{"compound": "In4PAs3", "space_group": "#115", "method": "PET-MAD-S 1.6 (machine-learned potential)", "ΔH_f [eV per atom]": -0.4}
{"compound": "CrS2", "space_group": "Fd-3m", "system": "+1.5% biaxial strain in the (001) plane", "method": "PET-OMat-S (machine-learned potential)", "average volume per atom [A^3/atom]": 18}
{"compound": "NaLiSe2", "space_group": "P63/mmc", "method": "PET-OMAD-S (machine-learned potential)", "average volume per atom [A^3/atom]": 22}
{"compound": "HfTi2O6", "space_group": "#21", "system": "P = 4 GPa", "method": "PBEsol0", "theoretical smallest valence-to-conduction band gap at the same k-point [eV]": 6.332}
{"compound": "ScAl3N4", "space_group": "Pm-3m", "system": "at 8 GPa", "method": "PBE", "average volume per atom [A^3/atom]": 9}
{"compound": "YSc2Ga2N5", "space_group": "#160", "system": "cell parameters taken from YSc2In2N5", "method": "LDA", "harmonic mean of the directional hole effective masses [m_e]": 0.610}
{"compound": "HgBe7S6Te2", "space_group": "#156", "method": "SevenNet-0 (machine-learned potential)", "remark": "without LO-TO splitting", "highest optical phonon frequency at Γ [cm^-1]": 643}
{"compound": "Hf2Nb2TaC5", "space_group": "#160", "method": "LAK", "remark": "doubtful: it includes the strain energy of another functional's geometry", "ΔH_f [eV per atom]": -0.8}
{"compound": "Cu5Pt3", "space_group": "#187", "method": "PBEsol", "ΔH_f [eV per atom]": 0.1}
{"compound": "PtNiGeSi", "space_group": "#31", "system": "uniaxial [010] strain of +1.5%", "method": "MACE-MPA-0 (machine-learned potential)", "strain energy per atom [meV atom⁻¹]": 1.013, "axial stress under uniaxial loading (tensile positive) [GPa]": 1.458}
{"compound": "AgAuNi4Sn4", "space_group": "#6", "system": "uniaxial [010] strain of -1.2%", "method": "LDA", "largest Ni–ligand distance in the first coordination shell [Å]": 2.817, "mean transverse strain ε_trans [%]": 0.423}
{"compound": "HfSiGe2", "space_group": "R3m", "method": "PBEsol", "remark": "doubtful", "density of electronic states g(E) within roughly 0.2 eV on either side of the Fermi level [states/eV per atom]": 0.332}
{"compound": "TiMoSi4", "space_group": "#38", "method": "PBEsol", "density of electronic states g(E) within roughly 0.2 eV on either side of the Fermi level [states/eV per atom]": 0.615}
{"compound": "cubic GeTe", "space_group": "Fm-3m", "method": "HSE06", "remark": "doubtful: the step to a band edge, which was taken from another method's bands, may not hold here", "theoretical bandgap energy [eV]": 0.3, "experiment": "GeTe (R3m): optical gap 0.8 eV (crystalline, approximate absorption edge, probably Burstein-shifted above the true gap)"}
{"compound": "In2PAs", "space_group": "#6", "system": "(001) in-plane biaxial strain of -0.5%", "method": "PBEsol", "strain energy per atom [meV atom⁻¹]": 0.551, "average in-plane normal stress (+ tensile, − compressive) [GPa]": -0.644}
{"compound": "W3NbS7Se", "space_group": "#156", "system": "+2% biaxial strain in (0001), no Poisson relaxation", "method": "r2SCAN+D3(BJ)", "remark": "doubtful", "density of electronic states g(E) within roughly 0.4 eV on either side of the Fermi level [states/eV per atom]": 0.189}
{"compound": "CoNi2Pt", "space_group": "#10", "method": "SevenNet-l3i5 (machine-learned potential)", "G_VRH [GPa]": 81.36, "Hill Young's modulus E_H [GPa]": 218.2, "Voigt-Reuss-Hill Poisson ratio ν_VRH": 0.341, "longitudinal wave velocity of the polycrystalline aggregate [km s⁻¹]": 5.171, "polycrystalline transverse sound velocity [km s⁻¹]": 2.542, "Debye temperature from elastic wave velocities [K]": 368.7}
{"compound": "Zn8S5Se3", "space_group": "#156", "system": "uniaxial [1-100] strain of -2%", "method": "HSE06@PBE", "theoretical bandgap energy [eV]": 2.4}
{"compound": "GaAlNAs", "space_group": "P-6m2", "system": "on the lattice of GaAlNP", "method": "PBE", "remark": "doubtful", "density of electronic states g(E) within roughly 0.2 eV on either side of the Fermi level [states/eV per atom]": 0.085}
{"compound": "AlB2-type tantalum diboride", "system": "(0001) in-plane biaxial strain of +0.75%", "method": "PET-OMat-S (machine-learned potential)", "remark": "without LO-TO splitting", "highest optical phonon frequency at Γ [cm^-1]": 750}
{"compound": "CdMg5Se6", "space_group": "#156", "method": "PBEsol", "calculated density [g/cc]": 3.696, "mean nearest-neighbour distance [Å]": 2.578, "unit cell dimension a [Å]": 4.236, "c lattice constant [Å]": 20.47, "average distance from the Mg site to its 4 nearest neighbors [Å]": 2.574}
{"compound": "CsNaCd8Bi6", "space_group": "#47", "method": "PBE", "unit cell dimension a [Å]": 4.907, "unit-cell parameter b [Å]": 9.785, "c lattice constant [Å]": 11.19, "calculated density [g/cc]": 7.134, "mean nearest-neighbour distance [Å]": 3.140, "distance from cesium to the closest atom in its first coordination shell [Å]": 4.003}
{"compound": "BiSb3Se2Te4", "space_group": "#160", "system": "(0001) in-plane biaxial strain of +2%", "method": "PET-MAD-S 1.6+D3(BJ) (machine-learned potential)", "average volume per atom [A^3/atom]": 32}
{"compound": "scandium tantalate", "space_group": "#15", "method": "PBE", "ΔE (vs. P-4m2 phase) [meV atom⁻¹]": -92.82}